Computed values

Formula & Symmetry & System & Functional & Remark & Result \\
\hline
Ba2LuO3Cl & P4/nmm & - & DFT (PBEsol) & - & calculated energy gap 3.13 eV \\
Mn$_{2}$OSe & I-42d & - & PET-OMat-S (machine-learned potential) & not the ground state & lowest optical-branch frequency at the BZ center (negative for an imaginary mode) 67.32 cm-1 \\
AlGaN$_{2}$ & R3m & - & hybrid DFT (HSE06) & - & calculated energy gap 4.02 eV \\
FHK & C2/m & - & rev-vdW-DF2 & - & formation energy per atom -1.84 eV atom⁻¹ \\
C15b Laves phase Cu$_{4}$MgSn & - & +1% isotropic strain within the (001) plane & DFT (PBEsol) & - & volume per atom 14.2 Å³/atom \\
AsIn$_{4}$P$_{3}$ & Cm & - & DFT (PBEsol) & - & lowest optical-branch frequency at the BZ center (negative for an imaginary mode) 44.61 cm-1 \\
In$_{2}$NNi$_{6}$ & Fm-3m & - & hybrid DFT (HSE06) & - & calculated energy gap 0.00 eV \\
Ge$_{3}$Si$_{2}$Sn & I-4m2 & -2% uniaxial strain parallel to [001] & DFT (r2SCAN) & - & elastic strain energy 3.014 meV per atom; σ (uniaxial, tension positive) -1.960 GPa \\